Calculated properties

Sm3GaO6 (Cmc21) was studied in a search for hops corrected in HSE06 (with a learned potential, which alone relaxed some or all structures), where its copper interstitial migration energy along the most favorable pathway (HSE06) equals 0.554 eV. CaBiO₃ (R3, no. 146) (ion: Cu, by: interstitial, directions: 1) was studied in a search for hops corrected in HSE06 (with a learned potential, which alone relaxed some or all structures), where its copper interstitial migration energy along the most favorable pathway (HSE06) equals 0.674 eV. CrTiSbO₆ (P4₂nm, no. 102) was studied in HSE06 (on a learned potential's structures, which DFT didn't relax again where its forces were small, with any size correction from that potential's own relaxations, and in HSE06's lattice), where its copper interstitial migration energy along the most favorable pathway (HSE06) equals 1.057 eV. triclinic nickel metavanadate was studied in HSE06 (on a learned potential's structures, which DFT didn't relax again where its forces were small, with any size correction from that potential's own relaxations, and in HSE06's lattice) (remark: here with no correction for the supercell's size), where its copper interstitial migration energy along the most favorable pathway (HSE06) equals 1.225 eV. two-layer pseudowollastonite (CaSiO3) (C2/c) (ion: Cu, by: interstitial, directions: 1) was studied in a search for hops corrected in HSE06 (with a learned potential, which alone relaxed some or all structures), where its copper interstitial migration energy along the most favorable pathway (HSE06) equals 0.8 eV. double perovskite Ca₂AlTaO₆ was studied in HSE06 (on a learned potential's structures, which DFT didn't relax again where its forces were small, with any size correction from that potential's own relaxations, and in HSE06's lattice), where its copper interstitial migration energy along the most favorable pathway (HSE06) equals 0.809 eV. Within HSE06 (on a learned potential's structures, which DFT didn't relax again where its forces were small, with any size correction from that potential's own relaxations, and in HSE06's lattice), LuZnFeO4 (R3m) is found to have a copper interstitial migration energy along the most favorable pathway (HSE06) of 0.233 eV. Within HSE06 (on a learned potential's structures, which DFT didn't relax again where its forces were small, with any size correction from that potential's own relaxations, and in HSE06's lattice), ilmenite-type magnesium metagermanate is found to have a copper interstitial migration energy along the most favorable pathway (HSE06) of 0.922 eV.